DFT results

At the PET-OMAD-S (machine-learned potential) level, PdS (space group P42/mmc, #131) shows a G_VRH of 17.85 GPa, an isotropic Young's modulus in the Voigt–Reuss–Hill (VRH) scheme of 50.69 GPa, an elastic constant C11 of 137.1 GPa, an elastic constant C12 of 53.91 GPa, an elastic constant C13 of 112.8 GPa and an elastic constant C33 of 228.1 GPa.

At the PBEsol level, Si2Ti3V (space group Cmmm, #65) shows a lowest q = 0 optical phonon frequency ν_opt (minus sign if imaginary) of 177.5 cm^-1, a total EPC strength λ of 0.434 and an electron MFP at 300 K of 3.147 nm.